formula; space group; system; theory; remark; result
hexagonal BN; P-6m2, No. 187; started as P-6m2; r²SCAN+rVV10; doubtful: it includes the strain energy of another functional's geometry; energy relative to the zinc blende structure -24.62 meV/atom
CdPbSe2; P-4m2; -; DFT-PBEsol; -; lowest optical phonon at the zone centre (negative if imaginary) 30.70 cm⁻¹